Formula	Symmetry	Case	Method	Average Hubbard interaction ⟨U⟩ by the linear-response (LR) method [eV]	Average metal–ligand intersite Hubbard V from linear response [eV]	d character of the VBM (PBEsol+U+V) [%]
SrNiTeO6	P312	element: Ni	PBEsol+U+V	9.78	1.22	3
SrCrO2	P4/mmm	element: Cr	PBEsol+U+V	6.84	1.20	24
MnFe2O3(OH)3	Pmn21	element: Mn	PBEsol+U+V	7.16	1.02	25
GdFeO3-type YVO3	-	element: V	PBEsol+U+V	6.03	1.08	51